Crystal & Space group & Functional & Remark & Mixing energy relative to CsVN2 and KVN2 in the Fd-3m structure [meV/atom] \\
\hline
CsK3V4N8 & P-4m2 & OFR2 & doubtful: the cell and its end members may not have kept one structure & -1.829 \\
CsKV2N4 & I-4m2 & r²SCAN & - & -4.191 \\